First-principles data

indium gallium phosphide (In2GaP3) (I-4m2), under -1% of biaxial strain in the (001) plane (on the ordered crystal's own axes) by PW91 → computed widest gap near the Fermi level 1.003 eV, computed gap between filled and empty levels 1.003 eV
Bi2Te2Se, point defect Te_Se⁰ in a sheet, under -1% of biaxial strain in its plane, 35-atom cell by PBEsol → ionization potential 5.28 eV
InS (P63/mmc), sheet, 1 layer by HSEsol → computed band gap 2.76 eV [measured: bulk InS (β, orthorhombic, Pnnm): band gap = 2.07 eV (indirect)]
Al7P3Sb2As2 (P1) by vdW-DF-cx (remark: doubtful: it includes the strain energy of another functional's geometry) → energy of mixing from Al7P3As4 and Al7P3Sb4 in the C2 structure 9.114 meV/atom
Li, (110) film, about 10 Å thick, with Na for the outermost Li by PBEsol → mean distance to the nearest neighbour 2.947 Å, height between the outermost atoms 7.889 Å, distance from a replaced site to the nearest atom of the rest of the film 3.255 Å
GeSi3 (P3m1), (11-20) surface, 11.7 Å film, hydrogen-capped by PBE0@PBE → electron affinity 2.86 eV
GeSi4C (Imm2) by PBEsol → formation energy 0.26 eV per atom
cobalt nickel silicide (CoNiSi4) (P4/nmm), (1 0 0)-oriented surface, 7.5 Å film by PBEsol → surface energy 1.75 J/m²
hafnium tungsten oxide (HfW3O8) (P1) by PBE → density of states within about 0.4 eV of the Fermi level 0.418 states/eV per atom
SbVN2Cl2 (R3m), sheet, 2 layers by PBE+D3(BJ) → density of states within about 0.2 eV of the Fermi level 0.397 states/eV per atom, spin polarisation near the Fermi level 21.46 %, largest spin moment on one atom 0.408 μB
Fe4Co2NiPd intermetallic (Pmma) by PBEsol → mean distance from Pd to its 12 nearest neighbours 2.555 Å
Bi2Sb2S3Te3, point defect P_S (next to 3 Sb) in a sheet, 1 in 6 by PBE+D3(BJ) (remark: doubtful) → net spin moment of the cell 0.383 μB, largest spin moment on one atom 0.040 μB